DFT results

| compound | space group | method | C13 [GPa] | C33 [GPa] | C44 [GPa] | isotropic Poisson ratio (VRH) |
|---|---|---|---|---|---|---|
| C5P4 | R3c | rVV10 | 4.58 | 19.15 | 5.58 | 0.310 |